Crystal  Symmetry  System  Functional  Remark  Result
LaLuSi2  Amm2  -  HSE06  -  enthalpy of formation -0.8 eV atom⁻¹
Mg2SnZnSe4  C2/m  -  r2SCANh  -  computed minimum vertical band gap 2.029 eV
Al2Mn2Si  P-3m1  -  HSE06  doubtful  lowest zone-center optical phonon frequency (negative if imaginary) 147.5 cm^-1
ordered SnS1.5Se0.5  C2/m  -  rev-vdW-DF2  -  enthalpy of formation -0.5 eV atom⁻¹
InNi2La2  P4/mbm  (100) plane strained biaxially by +3.6%  PBEsol  -  D(E) averaged from about 0.2 eV below to about 0.2 eV above EF 0.742 states/eV per atom; strain energy per atom 15.27 meV per atom; average in-plane stress (σxx + σyy)/2 (tensile > 0) 3.038 GPa
CuAgBaSb2  P4/nmm  -  LDA  -  D(E) averaged from about 0.2 eV below to about 0.2 eV above EF 0.383 states/eV per atom
C22H12S4  P-1  pressurized to 1 GPa  r2SCAN+rVV10  -  computed minimum vertical band gap 1.671 eV
FeLaSi3  I4mm  -  r2SCAN  -  lattice parameter a 4.165 Å; lattice parameter c 9.760 Å; density 5.473 g/cc; mean nearest-neighbour (NN) spacing 2.421 Å; shortest Fe–neighbor distance in the first coordination shell 2.252 Å; maximum first-shell Fe–neighbour separation r_max 2.288 Å
InFe2  P-3m1  -  WC  -  magnetic moment 1.6 μ_B/atom
Sn4H6Cl10Ge4  P-1  -  mBJ  -  computed minimum vertical band gap 3.543 eV
CBr2S4  Pna2_1  -  r2SCAN+rVV10  -  electron effective mass m* 0.54 m_0
B20 CrGe  -  under uniaxial strain of +1.5% in the [111] direction, other dimensions fixed  PBEsol+DMFT  -  largest paramagnetic-state d-shell local moment at long times 1.005 Bohr magnetons; max. d-shell μ_inst 2.244 Bohr magnetons; m*/m_band 2.065
Sn2MoS3Se3  R3  -  HSE06  -  D(E) averaged from about 0.2 eV below to about 0.2 eV above EF 0.184 states/eV per atom
AuPd2Te6  P-31m  ordered, space group P-31m, 33% unlike pairs  WC  doubtful: it includes the strain energy of another functional's geometry  enthalpy of formation -0.3 eV atom⁻¹
MnCu2Cl4  I-4  -  PBEsol  -  bulk modulus B0 33 GPa
ordered Hf0.5Zr0.5O3  Pm  -  r2SCAN+D3(BJ)  -  density 6.700 g/cc; mean nearest-neighbour (NN) spacing 1.825 Å; lattice parameter a 4.014 Å; lattice parameter b 3.245 Å; lattice parameter c 7.018 Å; conventional unit cell angle β 97.42 °